Simulation summary

With ωB97M-V/SMD//B3LYP-D4 with no outer waters, we obtain for the C2H6NO2⁺ cation in water (singlet, protonated at amine N and carboxyl O; ligand, in any protonation state: glycinate) a HOMO energy of -11.314 eV, a LUMO energy (may be a diffuse state) of 0.836 eV, a continuum solvation energy of -334.3 kJ/mol and a dipole moment (about the center of mass) of 8.38 D.

With ωB97M-V/SMD//B3LYP-D4 with no outer waters, we obtain for aqueous [Ru(NH3)3(OH)(H2O)2]²⁺ (octahedral, doublet) a HOMO energy of -9.223 eV, a LUMO energy (may be a diffuse state) of -0.484 eV, a continuum solvation energy of -899.3 kJ/mol and a dipole moment (about the center of mass) of 9.01 D.